Simulation summary

GdPtCu₂Zn₂ intermetallic (Cm)
functional: r²SCAN+rVV10
calculated density: 10.83 g/cc
energy above the convex hull of competing phases: 59 meV atom⁻¹
atomization energy per atom: 4.15 eV per atom
Fermi-level density of states: 0.41 per eV per atom

Sr2Co2O5 (P4/mbm)
functional: r²SCAN+U
computed electronic band gap: 1.7 eV